Calculations on orthorhombic TiNiSi in Pnma (+1.5% biaxial strain in the (001) plane) with WC yield a density of states within about 0.4 eV of the Fermi level of 0.561 states/eV per atom. With PW91, we obtain for CrN in I4/mmm (+1.2% (001) biaxial strain) (remark: doubtful) a density of states within about 0.4 eV of the Fermi level of 0.539 states/eV per atom. Calculations on Ru2CoPdSi8 in R3m with PBEsol yield a density of states within about 0.4 eV of the Fermi level of 0.366 states/eV per atom. With PBEsol, we obtain for HfZr3Mo2N6 in P-3m1 (+0.5% (11-20) biaxial strain) a density of states within about 0.4 eV of the Fermi level of 0.419 states/eV per atom, an energy relative to the unstrained cell of 0.975 meV/atom and a mean in-plane stress, positive in tension of 2.932 GPa. With PBEsol, we obtain for Ru7Rh2Pt5 in P3m1 (+1.6% biaxial strain in the (10-10) plane) a density of states within about 0.4 eV of the Fermi level of 1.197 states/eV per atom, an energy relative to the unstrained cell of 11.52 meV/atom and a mean in-plane stress, positive in tension of 8.110 GPa. With PBE, we obtain for Ta2TiCo9 in P-3m1 (under uniaxial strain of +1.2% in the [0001] direction) a density of states within about 0.4 eV of the Fermi level of 1.213 states/eV per atom, an energy relative to the unstrained cell of 2.068 meV/atom and a uniaxial stress, positive in tension of 4.777 GPa. With r2SCAN, we obtain for Ir2NbMoO8 in Pm (remark: doubtful) a density of states within about 0.4 eV of the Fermi level of 0.311 states/eV per atom and a largest spin moment on one atom of 1.635 μB. Calculations on Co5Ag6Ni in P3m1 with BLYP yield a density of states within about 0.4 eV of the Fermi level of 0.900 states/eV per atom, a spin polarisation near the Fermi level of -59.89 % and a largest spin moment on one atom of 1.767 μB. With WC, we obtain for La3Ni2 in R-3 a density of states within about 0.4 eV of the Fermi level of 1.089 states/eV per atom. With PBEsol, we obtain for TiPtSi2 in Pm (under uniaxial strain of +1% in the [100] direction) a density of states within about 0.4 eV of the Fermi level of 0.609 states/eV per atom, an energy relative to the unstrained cell of 0.761 meV/atom and a uniaxial stress, positive in tension of 1.335 GPa. With LDA, we obtain for NbPt3Se8 in P2/m a density of states within about 0.4 eV of the Fermi level of 0.414 states/eV per atom. With PBEsol, we obtain for Nb6AsP5 in Imm2 (under uniaxial strain of +1.6% in the [010] direction) a density of states within about 0.4 eV of the Fermi level of 0.264 states/eV per atom, an energy relative to the unstrained cell of 2.911 meV/atom and a uniaxial stress, positive in tension of 3.832 GPa.